Computed values

With r²SCAN ΔSCF on r²SCAN+rVV10 geometries, we obtain for an O atom (in ClMoO2; bonded to Mo) of reacted MoO2Cl2 (split into ClMoO2 (on O and Y) and Cl (on Y)) on hydroxylated bixbyite Y2O3(111), with 3.1 bridging OH per nm² (coverage 0.52 per nm²) (remark: not checked against measurements; other products may be lower) an O 1s core-electron binding energy shift (ΔCEBE) relative to O bound to Mo in an isolated MoO₂Cl₂ molecule of -3.71 eV, an O 1s CLS in the initial-state approximation, relative to O bonded to Mo in isolated MoO₂Cl₂ molecules of -2.25 eV and a final-state contribution to the O 1s core-level shift relative to O bonded to Mo in gas-phase MoO₂Cl₂ of -1.46 eV.

With r²SCAN ΔSCF on HSE06 geometries, we obtain for an O atom (bonded to 2 Si at 1.64 Å with an angle of 123°; 5.8 Å from the defect's centre; 3.8 Å into the amorphous SiO2 from the other interface) at interstitial H (charge +1; 3.1 Å into the amorphous SiO2 from the interface) in a stack of nitrided 4H-SiC(112̄0)/SiO₂ stack (remark: atoms' shifts narrowly missed their lab check; one small model of the interface) an O 1s core-level shift (CLS) referenced to the same atom in the defect-free cell of 0.47 eV.

Calculations on La on Hf's site next to interstitial H in HfZrO4 (space group Pc) (polar orthorhombic phase, Hf and Zr in alternate (001) planes, charge 0, atom: O with 2 Zr at 2.13 to 2.23 Å, 1 Hf at 2.17 Å and 1 La at 2.45 Å, 2.4 Å from the defect) with HSE06 ΔSCF on r²SCAN geometries (remark: such values missed their lab check) yield an O 1s binding energy shift with respect to the corresponding site in the pristine bulk of -0.33 eV and an O 1s core-level shift with respect to the site-averaged pristine bulk value of -0.09 eV.

Calculations on an O atom (bonded to 1 Ga at 1.82 Å, 1 Zn at 1.87 Å and 1 In at 2.11 Å; 3.9 Å from the defect's centre; 4.3 Å into the amorphous InGaZn4O7 from the interface) at C on O's site with added H (charge -1; 1.6 Å into the amorphous InGaZn4O7 from the interface) in a stack of a-Al₂O₃/a-InGaZn₄O₇ stack with PBEsol ΔSCF on HSE06 geometries (remark: atoms' shifts narrowly missed their lab check; one small model of the interface) yield an O 1s BE shift (reference: mean peak position inside the amorphous InGaZn₄O₇, defect absent) of -0.43 eV, an initial-state term of the O 1s XPS chemical shift, measured from the mean peak position within the amorphous InGaZn₄O₇ layer of the model without the defect of -0.78 eV and a ΔBE(O 1s), final-state component, w.r.t. avg. BE inside defect-free a-InGaZn₄O₇ of 0.35 eV.

With r²SCAN ΔSCF on HSE06 geometries, we obtain for an O atom (bonded to 3 Al at 1.78 to 1.89 Å; 2.9 Å from the defect's centre; 5.3 Å into the amorphous Al2O3 from the other interface) at an O vacancy with added Cl (charge +1; 5.2 Å into the amorphous Al2O3 from the interface) in a stack of a-Al₂O₃/a-InGaZnO₄ stack (remark: atoms' shifts narrowly missed their lab check; one small model of the interface) an O 1s core-level shift (CLS) referenced to the same atom in the defect-free cell of 0.71 eV.

Calculations on an O atom (in C2H3O2; bonded to C, and to Al of the surface) of reacted acetic acid (split into C2H3O2 (on Al) and H (on O)) on clean amorphous Al₂O₃ surface (coverage 0.90 × 10¹⁴ cm⁻²) with HSE06 ΔSCF on r²SCAN+rVV10 geometries (remark: not checked against measurements; one small patch, and a learned potential made the glass; other products may be lower) yield an O 1s core-electron binding energy shift (ΔCEBE) relative to O bound to C in an isolated AcOH molecule of -0.16 eV.

With LAK ΔSCF on r²SCAN geometries, we obtain for an O atom (neighbours Ga at 1.85 Å (which has 4 O), Zn at 1.97 Å (3 O), In at 2.10 Å (5 O); 2.73 Å from the defect) at an O vacancy holding one H (charge +1; as H on metal; the missing O was bonded to 1 In and 2 Zn; nearest metals Zn at 1.7 Å, Zn at 1.7 Å, Zn at 2.8 Å, In at 3.0 Å and In at 3.3 Å) in amorphous In-Ga-Zn oxide (In:Ga:Zn = 1:1:4) (remark: not checked against measurements; a learned potential made the glass; includes a lasting rearrangement of the glass; without the cell's charged background, about 0.2 eV higher per unit of positive charge) an O 1s BE shift vs. mean O BE of the defect-free film of -0.46 eV.

With HSE06 ΔSCF on r²SCAN geometries, we obtain for an O atom (neighbours Ga at 1.92 Å (which has 5 O), Ga at 1.94 Å (3 O), Zn at 2.02 Å (4 O), Zn at 2.05 Å (4 O); 2.94 Å from the defect) at an O vacancy holding one H (charge +1; as H on metal; the missing O was bonded to 2 Ga and 2 Zn; nearest metals Ga at 2.2 Å, Zn at 2.4 Å, Ga at 2.4 Å, Zn at 2.6 Å and Ga at 3.5 Å) in gallium zinc oxide (amorphous, 2 Ga per 1 Zn) (remark: not checked against measurements; a learned potential made the glass; without the cell's charged background, about 0.2 eV higher per unit of positive charge) an O 1s BE shift vs. mean O BE of the defect-free film of -0.02 eV.

With HSE06 ΔSCF, we obtain for an O atom (bonded to 3 Hf at 1.99 to 2.24 Å; 3.6 Å from the defect's centre; 3.1 Å into the amorphous HfO2 from the interface) at interstitial O (charge +2; 5.4 Å into the amorphous HfO2 from the interface) in a stack of a-HfO₂/a-SiO₂ stack (remark: atoms' shifts narrowly missed their lab check; one small model of the interface; includes a wider rearrangement of the stack) an O 1s BE shift (reference: mean peak position inside the amorphous HfO₂, defect absent) of -0.34 eV.

Calculations on calcium substituting for hafnium neighboring sulfur substituting for oxygen in monoclinic hafnium oxide (space group P2₁/c) (charge +2, on the O site with 3 Hf at 2.04 to 2.14 Å, atom: O with 1 S at 1.65 Å, 2 Hf at 2.09 to 2.48 Å and 1 Ca at 2.32 Å, 1.6 Å from the defect) with HSE06 ΔSCF on r²SCAN geometries (remark: such values missed their lab check) yield an O 1s binding energy shift with respect to the corresponding site in the pristine bulk of 2.54 eV and an O 1s core-level shift with respect to the site-averaged pristine bulk value of 2.28 eV.

Calculations on an O atom (bonded to 3 Si at 1.74 to 1.97 Å; 2.3 Å from the defect's centre; 1.4 Å into the amorphous SiO2 from the interface at the N face (000-1) of GaN) at an O vacancy (charge 0; 2.7 Å into the amorphous SiO2 from the interface at the N face (000-1) of GaN) in a stack of SiO2 on the polar faces of GaN with PBEsol ΔSCF on HSE06 geometries (remark: atoms' shifts narrowly missed their lab check; one small model of the interface) yield an O 1s BE shift (reference: mean peak position inside the amorphous SiO₂, defect absent) of 0.90 eV, an initial-state term of the O 1s XPS chemical shift, measured from the mean peak position within the amorphous SiO₂ layer of the model without the defect of 1.96 eV and a ΔBE(O 1s), final-state component, w.r.t. avg. BE inside defect-free a-SiO₂ of -1.06 eV.

With r²SCAN ΔSCF on HSE06 geometries, we obtain for an O atom (bonded to 2 Si at 1.61 to 1.63 Å with an angle of 150°; 2.5 Å from the defect's centre; 0.2 Å into the amorphous SiO2 from the interface) at interstitial H (charge +1; 1.3 Å into the Si from the interface) in a stack of SiO₂/Si(110) interface (remark: atoms' shifts narrowly missed their lab check; one small model of the interface) an O 1s core-level shift (CLS) referenced to the same atom in the defect-free cell of 0.98 eV.

Calculations on an O atom (in C6H15O6Si; bonded to H and O; accepting an H bond from O, donating an H bond to O) of the adsorbed product of the step O-Si(OEt)3* + O3 → O-Si(OEt)2(OCHMe-OOOH)* (earlier: Si(OEt)4 binds at O-H and loses OEt as EtOH) on hydroxylated α-cristobalite SiO₂(101) (single silanols, 4.9 OH/nm²) (coverage 0.61 × 10¹⁴ cm⁻²) with PBEsol ΔSCF on r²SCAN+rVV10 geometries (remark: not checked against measurements; the product may have lower forms; less sure, as electrons probably drifted into a level that the hole pulls down) yield an O 1s core-electron binding energy shift (ΔCEBE) relative to O bound to O in an isolated O₃ molecule of -1.68 eV.